First-principles data

Formula, Case, Functional, Remark, Result
dissociation of adsorbed RuO2 into adsorbed RuO and O on the Al/Ru-terminated RuAl(110) surface, -, harmonic transition-state theory on r2SCAN+rVV10//rev-vdW-DF2, the same calculation in rev-vdW-DF2 missed its lab check on barriers; the slab's lower magnetic state isn't used, "log10 of the forward rate constant in s⁻¹ (200 °C) 8.8; log10 of the forward rate constant in s⁻¹ (300 °C) 9.5; log10 of the forward rate constant in s⁻¹ (400 °C) 10.1; log10 of the backward rate constant in s⁻¹ (300 °C, per site at unit coverages) 7.2; log10 of the reaction probability per collision from the gas (300 °C) 0.0"
non-crystalline In-Ga oxide of metal composition In:Ga = 1:5, "O atom (neighbours Ga at 1.78 Å (which has 4 O), Ga at 1.98 Å (5 O), In at 2.11 Å (6 O)), sample 3, generated by quenching, no defect introduced, smeared by 1 eV, energy axis anchored to the peak position measured for ZnO", r2SCAN with a full core hole, not checked against measurements; a learned potential made the glass, peak cross-section of the O K-edge absorption (1st of 4 peaks) 1.19 Mb; peak cross-section of the O K-edge absorption (2nd of 4 peaks) 0.81 Mb; peak cross-section of the O K-edge absorption (3rd of 4 peaks) 0.63 Mb; peak cross-section of the O K-edge absorption (4th of 4 peaks) 0.41 Mb